Computed values

Task: estimate the result of a mean-field microkinetic model on optB88-vdW//rev-vdW-DF2 (worse than guessing on published processes) for thermal ALD of W on W(110) from W(CO)6, then CH3CH2I, then H2 (doses: 10 Pa for 2 s then 100 Pa for 10 s then 100 Pa for 10 s, with 5 s purges) (remark: this model missed its lab check; the model has no sink for the precursor's carbon, so any that stays limits growth; no growth of W, with solid C favoured; that may be false, as this functional puts deposition too far uphill).
Answer: net W GPC at 300 °C 0.00 atoms/nm² and net W GPC at 400 °C 0.00 atoms/nm²